Calculated properties

Co2 Ni6 Sc1 Ti3 (space group Cm) | SOGGA (remark: doubtful: it includes the strain energy of another functional's geometry) | energy of mixing from ScTi3Co8 and ScTi3Ni8 in the R3m structure: 5.999 meV/atom
Co6 Ni2 Sc1 Ti3 (space group R3m) | SevenNet-l3i5 (machine-learned potential) (remark: doubtful: the cell and its end members may not have kept one structure) | energy of mixing from ScTi3Co8 and ScTi3Ni8 in the R3m structure: 2.826 meV/atom